First-principles data

At the r2SCAN+D3(BJ)-ATM level, Ag₇In₃(100) surface in C2/m (film thickness 21.9 Å) shows a work function Φ of 4.17 eV.
According to PBEsol+DMFT, TbRh2B2C in I4/mmm has a long-time d-shell moment in the paramagnet (maximum over sites) of 0.053 μ_B, a max. instantaneous d moment of 1.224 μ_B and a quasiparticle mass enhancement factor m*/m_b of 1.052.
At the DFT-LDA level, the (110) surface of chalcopyrite AgInSe2 in I-42d (6.4 Å film) shows a calculated E_gap of 1.31 eV. In experiments on bulk AgInSe2 (I-42d), the band gap is 1.18 eV.
According to HSE, the (010) surface of Na2CrF4 in P21/c (14.0 Å film) has a surface energy σ of 0.37 J/m2.
At the r²SCAN level, a neutral vacancy on the Ir sublattice (V_Ir) in ScTiIrCo in F4̄3m (32-site supercell) shows a DOS within ~0.4 eV of E_F of 0.442 states/eV per atom, a spin polarisation near the Fermi level of 46.96 %, a net spin magnetic moment per cell of 5.406 μ_B and a largest on-site spin moment of 1.549 μ_B.
According to DFT-LDA, Ta₂MoCo₉(0001) surface in P3̄m1 (film thickness 18.6 Å) (remark: doubtful: it includes the strain energy of another functional's geometry) has a surface energy σ of 3.44 J/m2.
According to GGA-PBEsol, Ga₂GeSe in I4̄2d has a Debye temperature from elastic constants of 286.8 K.
According to r²SCAN, LaPd₂GeSb(110) surface in P4/nmm (film thickness 8.9 Å) has an average distance from each atom to its closest neighbor of 2.677 Å, a film thickness measured between the outermost atomic centers of 7.379 Å and a shortest interatomic distance of 2.436 Å.
At the GGA-PBEsol level, Ru₄Ni(010) surface in Immm (film thickness 5.5 Å) shows a DOS within ~0.2 eV of E_F of 1.647 states/eV per atom.
At the GGA-PBEsol level, Pb2CdSn2S5 in R-3m shows a lowest zone-center optical phonon frequency (negative if imaginary) of 38.54 1/cm.
According to MS1, RbErO2 in R-3m has a largest on-site spin moment of 2.883 μ_B.
According to PET-OMat-S (machine-learned potential), an Al atom occupying a Co lattice site (Al_Co) in ScCo in Pm3̄m (1/16 substitution) has an energy of substitution of 0.07 eV.
At the GGA-PBEsol level, K₂PbMoWO₈ in R3m shows a hole eff. mass (directional harmonic avg.) of 1.050 m₀ and an energy relative to the composition-weighted average of K₂PbMo₂O₈ and K₂PbW₂O₈ in their R3̄m forms of 0.149 meV atom⁻¹.
At the GGA-PBEsol level, Lu₂Sc₂CS₃ in Cmmm shows a DOS within ~0.4 eV of E_F of 0.293 states/eV per atom and an energy relative to the composition-weighted average of Sc₄CS₃ and Lu₄CS₃ in their Cmmm forms of 25.25 meV atom⁻¹.
At the r2SCAN+rVV10+SOC level, an isolated sheet of PtVMoSe₆ in Cm (1L) shows a DOS within ~0.2 eV of E_F of 0.428 states/eV per atom.
At the HSEsol level, CrTi2ZrN4 in R3m shows a largest on-site spin moment of 2.393 μ_B.
According to r²SCAN, C substituting for N (site 3 of 4) in NbW3Al2N6 in R3 (5.56% C) has a d_avg (doped site to nearest atom) of 2.006 Å.
According to SevenNet-0 (machine-learned potential), the (100) surface of SrIrCoSi2 in I-4m2 (4.0 Å film) has a surface energy σ of 1.18 J/m2.
At the AM05 level, Cu₃AgHf₂P₄ in Cm shows a DOS within ~0.4 eV of E_F of 0.158 states/eV per atom.
According to rSCAN, a neutral O interstitial in PbSiO3 in P2/c (60-atom cell, from the pure elements) (remark: doubtful: it includes the strain energy of another functional's geometry) has an E_f of 1.46 eV.
According to AM05, Ta₂Mo₃(0001) surface in R3̄m (film thickness 9.3 Å) has a DOS within ~0.2 eV of E_F of 1.098 states/eV per atom.
According to HSE, TiCo₂Pt in P4/mmm (remark: doubtful: a missing or small moment may come from starting with too little spin, or none) has a DOS within ~0.4 eV of E_F of 0.360 states/eV per atom.
According to GGA-PBEsol, a neutral Al-on-Fe antisite in Bi2FeAlO6 in R-3 (40-atom cell) (remark: not the ground state) has a calculated maximum bandgap in the neighbourhood of the Fermi energy of 0.764 eV and a calculated energy separation between the highest filled and lowest empty states of 0.764 eV.
At the GGA-PBEsol level, a Nb atom occupying a Hf lattice site (Nb_Hf) (site 1 of 2) in Hf₂GeSiO₈ in Cmm2 (1/8 substitution) (remark: doubtful) shows a largest on-site spin moment of 0.367 μ_B.